Calculated properties

methylated amorphous SiO₂ with 2.8 Si-CH₃/nm² and 1.4 OH/nm² (model of SiOCH), reaction O-[C3H9Si]* + TiBr4 → O-TiBr3* + [C3H9Si]Br at a full inhibitor layer of (dimethylamino)trimethylsilane (bound by SiMe3(NMe2) + H* → SiC3H9* + C2H7N; 0.7 per nm²), 1.45 nm² cell, gas at 10 Pa by transition-state theory on ωB97M-V//r²SCAN+rVV10 (remark: not checked against measurements; one patch of a glass that a learned potential made; the slab may have a lower form; with estimated vibrations) → log10 of the rate constant from the adsorbed state in s⁻¹ at 400 °C 0.3
amorphous HfO2 with 6.7 OH per nm², reaction ZrCl4 → ZrCl3* + Cl*, 1.19 nm² cell, gas at 10 Pa by transition-state theory on optB88-vdW//r²SCAN+rVV10 (remark: r2SCAN+rVV10 missed its lab check on sticking probabilities; includes a surface proton's move; one patch of a glass that a learned potential made) → log10 of the rate constant from the adsorbed state in s⁻¹ at 250 °C 5.2
amorphous Si₃N₄ surface with 4.3 NH₂ nm⁻² and 4.3 NH nm⁻², reaction MoO2Br2 → MoO2Br2* (in which the surface's Si-N bond parts), 1.16 nm² cell, gas at 10 Pa by transition-state theory on rev-vdW-DF2//r²SCAN+rVV10 (remark: this method missed its lab check on sticking probabilities; its edge-sharing tetrahedra may be unusually reactive; one patch of a glass that a learned potential made; the slab has a lower form; with estimated vibrations) → log10 of the rate constant from the adsorbed state in s⁻¹ at 250 °C 2.9
clean W(110), reaction Mo(NtBu)2(NMe2)2 → Mo(NtBu)(NMe2)2* + NtBu* (Mo(NtBu)2(NMe2)2 = bis(tert-butylimido)bis(dimethylamido)molybdenum) at a full inhibitor layer of trimethoxy(propyl)silane (bound by Si(nPr)(OMe)3 → SiC5H13O2* + CH2O* + ½ H2; 2.0 per nm²), 1.48 nm² cell, gas at 10 Pa by transition-state theory on optB88-vdW//r²SCAN+rVV10 (remark: not checked against measurements; from a constrained structure, not a true saddle; its electronic state is in doubt; with estimated vibrations) → log10 of the rate constant from the adsorbed state in s⁻¹ at 250 °C -70.6
amorphous Al2O3 with 7.2 OH per nm², reaction O-[C3H9Si]* + MoOCl4 → O-MoOCl3* + [C3H9Si]Cl at a full inhibitor layer of (dimethylamino)trimethylsilane (bound by SiMe3(NMe2) + H* → SiC3H9* + C2H7N; 2.7 per nm²), less one molecule per cell,, 1.11 nm² cell, gas at 10 Pa by transition-state theory on HSE06-D3(BJ)//r²SCAN+rVV10 (remark: not checked against measurements; one patch of a glass that a learned potential made; the slab has a lower form; with estimated vibrations) → log10 of the rate constant from the adsorbed state in s⁻¹ at 400 °C 4.4
clean Ru(0001), reaction [C6H13S]* + Ru(EtCp)2 → EtCp* + [C6H13S]Ru(EtCp) (Ru(EtCp)2 = bis(ethylcyclopentadienyl)ruthenium) at a full inhibitor layer of hexanethiol (bound by HexSH → C6H13S* + ½ H2; 5.7 per nm²), 1.57 nm² cell, gas at 10 Pa by transition-state theory on rev-vdW-DF2//r²SCAN+rVV10 (remark: not checked against measurements; an inhibitor lifts off the surface, over an unknown barrier; from a constrained structure, not a true saddle; with estimated vibrations) → log10 of the rate constant from the adsorbed state in s⁻¹ at 250 °C -53.9
clean (100) surface of TiN, reaction [C5H7O2]* + MoF6 → F* + [C5H7O2]MoF5* at a full inhibitor layer of acetylacetone (enol) (bound by Hacac → C5H7O2* + ½ H2; 3.4 per nm²), 1.78 nm² cell, gas at 10 Pa by transition-state theory on rev-vdW-DF2//r²SCAN+rVV10 (remark: not checked against measurements; each molecule is taken to wait as the bound ion; from a constrained structure, not a true saddle; its electronic state is in doubt; the adsorbed precursor is ionized, so this holds only at about one per cell; with estimated vibrations) → log10 of the rate constant from the adsorbed state in s⁻¹ at 400 °C -12.4